We ran LDA on ClCs3F2(11-20) surface [P-3m1] (slab thickness = 11.0 Å) and found that its computed band gap is 3.85 eV.